At the r2SCAN+rVV10 level, K<sub>4</sub>InNp<sub>3</sub>Se<sub>8</sub> in R-3m, no. 166 shows a shortest In–Se bond length of 2.85 Å, a shortest Np–Se bond length of 2.94 Å and a shortest K–Se bond length of 3.27 Å.

At the r2SCAN+rVV10 level, NaGaBr2 in P4/mmm shows a shortest Ga–Br bond length of 3.03 Å and a shortest Na–Br bond length of 3.03 Å.

According to DFT (r2SCAN), Mg<sub>3</sub>HfPt<sub>4</sub> in Pmma, no. 51 has a shortest Mg–Pt bond length of 2.72 Å and a shortest Hf–Pt bond length of 2.79 Å.

At the r2SCAN+U level, RbCeSi<sub>2</sub>O<sub>6</sub> in C2/c, no. 15 shows a shortest Si–O bond length of 1.60 Å, a shortest Ce–O bond length of 2.31 Å and a shortest Rb–O bond length of 2.85 Å.

At the r2SCAN+rVV10 level, dysprosium bromide in C2/m, no. 12 shows a shortest Dy–Br bond length of 2.79 Å.

At the DFT (r2SCAN) level, ScNbRu<sub>2</sub> in Pmma, no. 51 shows a shortest Nb–Ru bond length of 2.63 Å and a shortest Sc–Ru bond length of 2.77 Å.

According to r2SCAN+U, RaSrCu<sub>2</sub>O<sub>4</sub> in P4/mmm, no. 123 has a shortest Cu–O bond length of 1.98 Å, a shortest Sr–O bond length of 2.60 Å and a shortest Ra–O bond length of 2.84 Å.

According to r2SCAN+U, Ag<sub>3</sub>Mn<sub>4</sub>ZrO<sub>12</sub> in Im-3, no. 204 has a shortest Mn–O bond length of 1.94 Å, a shortest Ag–O bond length of 2.15 Å and a shortest Zr–O bond length of 2.46 Å.

According to DFT (r2SCAN), SrPd2SbAs in P4/nmm has a shortest Pd–As bond length of 2.55 Å, a shortest Pd–Sb bond length of 2.66 Å and a shortest Sr–As bond length of 3.36 Å.

At the r2SCAN+U level, Na<sub>2</sub>ZnFe(PO<sub>4</sub>)<sub>2</sub> in P2<sub>1</sub>/c, no. 14 shows a shortest P–O bond length of 1.53 Å, a shortest Zn–O bond length of 1.96 Å, a shortest Fe–O bond length of 1.99 Å and a shortest Na–O bond length of 2.30 Å.

At the DFT (r2SCAN) level, V<sub>2</sub>FeCo in P4/mmm, no. 123 shows a shortest V–Co bond length of 2.51 Å and a shortest V–Fe bond length of 2.51 Å.

At the r2SCAN+rVV10 level, Cs<sub>2</sub>CdCl<sub>2</sub>F<sub>2</sub> in I4/mmm, no. 139 shows a shortest Cd–F bond length of 2.36 Å, a shortest Cd–Cl bond length of 2.53 Å and a shortest Cs–F bond length of 3.11 Å.

At the r2SCAN+rVV10 level, RbLiGe2Cl6 in C2/c shows a shortest Ge–Cl bond length of 2.31 Å, a shortest Li–Cl bond length of 2.40 Å and a shortest Rb–Cl bond length of 3.29 Å.

At the DFT (r2SCAN) level, KBeScF<sub>6</sub> in P2<sub>1</sub>/m, no. 11 shows a shortest Be–F bond length of 1.52 Å, a shortest Sc–F bond length of 2.08 Å and a shortest K–F bond length of 2.72 Å.

According to DFT (r2SCAN), TaCo<sub>4</sub>Al<sub>5</sub> in P4/mmm, no. 123 has a shortest Co–Al bond length of 2.44 Å and a shortest Ta–Ta distance of 2.84 Å.

At the DFT (r2SCAN) level, Zr<sub>6</sub>RhIn<sub>2</sub> in P-62m, no. 189 shows a shortest Zr–Rh bond length of 2.68 Å and a shortest Zr–In bond length of 3.04 Å.

According to DFT (r2SCAN), CrMnGaC in P-3m1, no. 164 has a shortest Cr–C bond length of 1.99 Å, a shortest Mn–C bond length of 2.00 Å and a shortest Mn–Ga bond length of 2.63 Å.

According to DFT (r2SCAN), K<sub>2</sub>Li<sub>2</sub>NpS<sub>4</sub> in C2/m, no. 12 has a shortest Li–S bond length of 2.41 Å, a shortest Np–S bond length of 2.71 Å and a shortest K–S bond length of 3.28 Å.

At the DFT (r2SCAN) level, ScFe2NiC in P4/mmm shows a shortest Ni–C bond length of 1.94 Å, a shortest Fe–C bond length of 1.95 Å and a shortest Sc–Fe bond length of 2.75 Å.

According to DFT (r2SCAN), Tb<sub>4</sub>Si<sub>3</sub>S<sub>12</sub> in P2<sub>1</sub>/c, no. 14 has a shortest Si–S bond length of 2.07 Å and a shortest Tb–S bond length of 2.71 Å.

At the DFT (r2SCAN) level, BaPaMoO<sub>6</sub> in P-31c, no. 163 shows a shortest Mo–O bond length of 1.98 Å, a shortest Pa–O bond length of 2.17 Å and a shortest Ba–O bond length of 2.73 Å.

At the r2SCAN+rVV10 level, rhombohedral AuCsBr₂ in R3̄m, rhombohedral shows a shortest Au–Br bond length of 2.39 Å and a shortest Cs–Br bond length of 3.61 Å.

At the r2SCAN+rVV10 level, KSr<sub>2</sub>AcS<sub>4</sub> in P2/m, no. 10 shows a shortest Sr–S bond length of 2.97 Å, a shortest Ac–S bond length of 2.99 Å and a shortest K–S bond length of 3.08 Å.

According to r2SCAN+rVV10, Sr<sub>4</sub>GaBi<sub>4</sub> in P4<sub>2</sub>/nmc, no. 137 has a shortest Ga–Bi bond length of 2.77 Å and a shortest Sr–Ga bond length of 3.26 Å.

At the DFT (r2SCAN) level, Ta<sub>2</sub>Ir<sub>2</sub>InSb in I-42d, no. 122 shows a shortest Ir–Sb bond length of 2.65 Å, a shortest Ta–Ir bond length of 2.68 Å and a shortest Ir–In bond length of 2.71 Å.

At the DFT (r2SCAN) level, Mn(O<sub>2</sub>)<sub>2</sub> in P2/m, no. 10 shows a shortest O–O distance of 1.33 Å and a shortest Mn–O bond length of 1.89 Å.

At the r2SCAN+rVV10 level, K<sub>2</sub>IrBr<sub>4</sub>Cl<sub>2</sub> in C2/m, no. 12 shows a shortest Ir–Cl bond length of 2.32 Å, a shortest Ir–Br bond length of 2.47 Å and a shortest K–Cl bond length of 3.23 Å.

At the r2SCAN+rVV10 level, In<sub>11</sub>Se<sub>16</sub> in P-4m2, no. 115 shows a shortest In–Se bond length of 2.60 Å.

At the r2SCAN+rVV10 level, C<sub>6</sub>H<sub>18</sub>Si<sub>2</sub>Te in C2/c, no. 15 shows a shortest C–H bond length of 1.09 Å, a shortest Si–C bond length of 1.86 Å and a shortest Si–Te bond length of 2.53 Å.

According to r2SCAN+rVV10, C<sub>24</sub>H<sub>18</sub>Cu<sub>2</sub>I<sub>2</sub>N<sub>4</sub>O<sub>3</sub> in C2, no. 5 has a shortest N–H bond length of 1.01 Å, a shortest H–C bond length of 1.08 Å, a shortest C–O bond length of 1.23 Å, a shortest N–C bond length of 1.34 Å, a shortest C–C distance of 1.38 Å and a shortest N–Cu bond length of 2.01 Å.

At the r2SCAN+rVV10 level, Pb<sub>4</sub>SeBr<sub>6</sub> in Imm2, no. 44 shows a shortest Pb–Se bond length of 2.81 Å and a shortest Pb–Br bond length of 3.03 Å.

According to DFT (r2SCAN), Zr2Fe5AlB2 in Pbam has a shortest Fe–B bond length of 2.15 Å, a shortest Fe–Al bond length of 2.55 Å and a shortest Zr–B bond length of 2.57 Å.